{"compound": "the gas-phase dissociative electron attachment e⁻ + Te(NH2) → Te + NH2⁻", "method": "r2SCAN-D4//ωB97X-D3(BJ)", "remark": "not checked against measurements", "reaction threshold energy from thermochemistry at 0 K [eV]": 1.64}
{"compound": "boron nitride", "space_group": "F4̄3m, No. 216", "system": "inclusion of four hexagonally stacked layers on (111), both faces together", "method": "LDA on r2SCAN geometries", "remark": "not checked against measurements", "planar fault energy [mJ/m²]": 405}
{"compound": "gas-phase ion-pair formation e⁻ + ZrCl3(OMe) → ZrCl2(OMe)⁺ + Cl⁻ + e⁻", "method": "CCSD(T)//ωB97X-D3(BJ)", "remark": "not checked against measurements", "reaction threshold energy from thermochemistry at 0 K [eV]": 8.63}
{"compound": "Al in place of one Ru atom 4.2 Å below the Ru/Si-terminated CsCl-type RuSi(110) surface", "method": "BEEF-vdW on rescaled rev-vdW-DF2 geometries", "remark": "the same calculation in rev-vdW-DF2 missed its lab check on pure metals", "Al-for-Ru substitution energy vs. solid aluminum and ruthenium [eV]": 2.35}
{"compound": "CH₃ on Si-terminated t-WSi₂(112)", "system": "1.24 nm² cell", "method": "rev-vdW-DF2", "remark": "the surface itself rearranges", "φ (coverage 6.4 nm⁻²) [eV]": 3.95, "q_Bader per adsorbate (average, 6.4 nm⁻²) [e]": -0.66, "φ (coverage 8.0 nm⁻²) [eV]": 3.88, "q_Bader per adsorbate (average, 8.0 nm⁻²) [e]": -0.67, "φ (coverage 9.6 nm⁻²) [eV]": 3.96, "q_Bader per adsorbate (average, 9.6 nm⁻²) [e]": -0.66}
{"compound": "gaseous Si(SiMe3)F3", "system": "name: trifluoro(trimethylsilyl)silane", "method": "ωB97M-V//ωB97X-D3(BJ)", "remark": "not checked against measurements; the ion is at best metastable", "vertical detachment energy (VDE) of the anion [eV]": 0.96}
{"compound": "Ta2C", "space_group": "P-3m1", "system": "neutral Ta vacancy, rich limits set by the pure elements or spontaneous vacancies, ignoring other compounds", "method": "PBEsol on r2SCAN geometries", "remark": "not checked against measurements", "formation energy under Ta-rich conditions [eV]": 5.68, "formation energy under C-rich conditions [eV]": 4.68}
{"compound": "vacant O site in amorphous In–Ga–Zn oxide (In:Ga:Zn = 1:2:1)", "system": "171-atom sample no. 4", "method": "HISS + transition-state theory with r2SCAN prefactors", "remark": "a learned potential made the glass; not checked against measurements; corrected for the glass's own relaxation", "E_a(D) of the defect (q = +2, 100–400 °C) [eV]": 1.92, "log10 D_0 (cm²/s), q = +2, 100–400 °C": -1.7}
{"compound": "otherwise H-covered Si(110)", "system": "reaction Br* + H* → HBr(g) (recombinative desorption) at two bonded surface atoms (Si-Br and Si-H), 1.25 nm² cell", "method": "r2SCAN+rVV10", "remark": "the saddle may be that of another motion", "zero-point correction to the activation barrier [eV]": -0.08}
{"compound": "methylated amorphous SiO₂ with 2.8 × 10¹⁴ Si-CH₃/cm² and 1.4 × 10¹⁴ OH/cm² (SiOCH model)", "system": "reaction Ru(PhEt)(Et-chd) → Ru(PhEt)* + Et-chd (Ru(PhEt)(Et-chd) = (1-ethyl-1,4-cyclohexadiene)(ethylbenzene)ruthenium) at a full inhibitor layer of (dimethylamino)trimethylsilane (bound by SiMe3(NMe2) + H* → SiC3H9* + C2H7N; 0.7 per nm²), 1.45 nm² cell", "method": "r2SCAN+rVV10", "remark": "not checked against measurements; one patch of a glass that a learned potential made; the slab may have a lower form", "overall reaction energy, separated reactants to separated products [eV]": 3.24}
{"compound": "IGZO", "space_group": "P2/m, No. 10", "system": "Si–F complex (Si_Ga–Fᵢ), Ga and Zn ordered in rows, charge +1, spin 1/2, about C1 symmetry, nucleus: Ga with 5 O at 1.87 to 2.13 Å, 3.58 Å from the atom with the most spin", "method": "HSE06", "remark": "a lower, rearranged state exists; the isotropic part lacks core polarization", "⁶⁹Ga A-tensor eigenvalue of least magnitude [MHz]": -23.0, "intermediate-magnitude principal value of the ⁶⁹Ga hyperfine tensor [MHz]": -32.2, "gallium-69 hyperfine parameter along the principal axis of strongest coupling [MHz]": -33.2}
{"compound": "the gas-phase dissociative ionization e⁻ + SiH(NHtBu) → Si(NHtBu)⁺ + H + 2 e⁻", "method": "r2SCAN-D4//ωB97X-D3(BJ)", "remark": "not checked against measurements", "reaction threshold energy from thermochemistry at 0 K [eV]": 9.44}
{"compound": "ligand-exchange pathway from BCl₃ + SiH₃N(CH₃)₂ to BCl₂N(CH₃)₂ + SiH₃Cl in the gas phase", "method": "ωB97M-V//ωB97X-D3(BJ)", "ratio of the Eckart tunneling-corrected to the uncorrected rate constant for the highest TS at 100 °C": 1, "ratio of the Eckart tunneling-corrected to the uncorrected rate constant for the highest TS at 200 °C": 1, "ratio of the Eckart tunneling-corrected to the uncorrected rate constant for the highest TS at 300 °C": 1, "ratio of the Eckart tunneling-corrected to the uncorrected rate constant for the highest TS at 400 °C": 1}
{"compound": "the gas-phase reaction NH3 → NH2 + H", "method": "a collision-limit estimate on PBE0-D3(BJ) with Lindemann falloff", "remark": "not checked against measurements", "upper bound on the rate constant as log10(k/s⁻¹), 300 °C, 100 Pa N₂": -28.5}
{"compound": "gas-phase electron-impact dissociative ionization VO₂(OH) + e⁻ → O⁺ + VO(OH) + 2e⁻", "method": "r2SCAN-D4//ωB97X-D3(BJ)", "remark": "not checked against measurements", "reaction threshold energy from thermochemistry at 0 K [eV]": 19.97}
{"compound": "polar Pca2₁ phase of Hf₀.₅Zr₀.₅O₂ with 6.25 cat.% Y and compensating vacancies on 1.56% of O sites", "system": "(111) film at -2% biaxial strain, one quasi-random Hf15Zr15Y2O63 cell, uniform polarization reversal with oxygen crossing the cation planes, through Pbcm", "method": "HSE06 on r2SCAN+rVV10 geometries", "theoretical band-gap energy (at the transition state) [eV]": 4.9}
{"compound": "Pt2Si", "space_group": "I4/mmm", "system": "Si vacancy", "method": "PBEsol", "remark": "the same calculation in r2SCAN missed its lab check on diffusion in compounds; a lower path may exist", "migration barrier perpendicular to the c axis [eV]": 3.09, "E_a for diffusion in the a–b plane, formation energy included, stoichiometric material at 300 °C [eV]": 4.38, "migration barrier along c [eV]": 3.91, "c-axis diffusion activation energy Q, E_f + E_m, stoichiometric composition at 300 °C [eV]": 5.21}
{"compound": "one N atom replacing one O atom in amorphous In-Ga-Zn oxide (In:Ga:Zn atomic ratio 3:1:1)", "system": "at an O site originally bonded to Zn at 1.91 Å, In at 2.02 Å, In at 2.03 Å", "method": "HSE06 (relaxed in HSE06)", "remark": "a learned potential made the glass; not checked against measurements, and a related check on crystals missed; the RPA puts such levels lower in energy; one site in one model", "E_CBM - E(+/-) [eV]": 0.51}
{"compound": "gas-phase dissociative electron attachment e⁻ + GaMe2Br → GaMeBr⁻ + CH3", "method": "B2GP-PLYP-D3(BJ)//ωB97X-D3(BJ)", "remark": "not checked against measurements", "reaction threshold energy from thermochemistry at 0 K [eV]": 1.20}
{"compound": "tin interstitial in amorphous W₂C", "system": "relaxed from the largest voids, mean over sites", "method": "PBEsol on r2SCAN geometries", "remark": "the same calculation in r2SCAN missed its lab check; a learned potential made the glass; single hops understate the barrier to diffusion", "minimum single-hop barrier [eV]": 3.26, "solution energy at the transition state of the lowest-barrier hop (bulk Sn reference) [eV]": 5.36}
{"compound": "β-Si₃N₄ (0001) slab with 6.0 surface NH₂ and 6.0 surface NH per square nanometer", "system": "etch step (*N)2(*NH)Si(NH2) + HI(g) → (*N)2(*NH)SiI + NH3(g) (HI replacing NH2), 1.50 nm² cell", "method": "r2SCAN+rVV10", "remark": "the saddle covers only a later part of the step; the saddle may be that of another motion", "Bader charge of the reacting Si atom in the activated complex [e]": 3.00, "Bader charge of the reacting N atom in the activated complex [e]": -1.13, "Bader charge of the reacting I atom in the activated complex [e]": -0.72, "Bader charge of the reacting H atom in the activated complex [e]": 0.40}
{"compound": "reaction Co(CH2CHCH2)(CO)3(g) + 2 Al(CH3)2Cl(g) → CoAl(s) + Al(CH3)Cl2(g) + CH3CHCH2(g) + 3/2 C2H4(g) + 3 CO(g) + H2(g)", "method": "rev-vdW-DF2", "remark": "this method missed its lab check, putting depositions too far uphill", "ΔE_elec of reaction [eV]": 2.53, "reaction free energy at 200 °C with each gas at 1 bar [eV]": -0.44, "reaction free energy at 300 °C with each gas at 1 bar [eV]": -0.99, "reaction free energy at 400 °C with each gas at 1 bar [eV]": -1.54}
{"compound": "bare (001) surface of C54-TiSi₂", "system": "O atom (bonded to Si and Ti of the surface; one of 2 alike) of reacted O3 (split into 3 × O (on Si and Ti)), coverage 0.64 per nm²", "method": "r2SCAN ΔSCF on r2SCAN+rVV10 geometries", "remark": "not checked against measurements; the thin slab distorts; the surface is metastable, as it has a lower form; other products may be lower", "O 1s core-level shift (CLS) in binding energy from O bonded to O in the free O₃ molecule, after addition of the adsorbate-free work function [eV]": -7.77, "initial-state component of the O 1s binding-energy shift with respect to O bonded to one other O in the free O₃ molecule (vacuum-referenced by adding the adsorbate-free surface's work function) [eV]": -3.97, "final-state effect on the oxygen 1s core-level shift from oxygen bonded to another O atom in an isolated O₃ molecule after vacuum-level alignment with the adsorbate-free surface's work function [eV]": -3.80}
{"compound": "scission of surface-bound Al(CH₃)Cl₂ into surface-bound AlCl₂ and CH₃ on W(110)", "method": "RPBE//rev-vdW-DF2", "remark": "this method puts whole depositions too far uphill; a pose with a barely broken bond is lower", "ΔE_r (each adsorbed species calculated separately) [eV]": 0.19}